Calculated properties

clean Si(001)-2×1, reaction SiH4(g) → SiH3* + H* (dissociative adsorption) at neighbouring atoms of two dimers in one row (bare Si and bare Si), 2.36 nm² cell | HSE06-D3(BJ)//r²SCAN+rVV10 (remark: not checked against measurements) | energy of adsorption before reaction, with negative values for bound states -0.56 eV
SiO2(101) surface in the α-cristobalite phase with a silanol number of 4.9 OH/nm² (single silanols), etch step (*O)2SiF2 + H2S(g) → (*O)SiF2(SH) + *OH (H2S breaking the Si-O back bond; once the site has reacted with 1 HF), cell area 1.63 nm² | RPBE//r²SCAN+rVV10 (remark: not checked against measurements) | energy change on adsorption of the intact reactant (negative if bound) -0.16 eV | reaction energy from separated reactants to product 0.94 eV | net energy change from non-interacting reactants to product at the preferred site among those tested 0.49 eV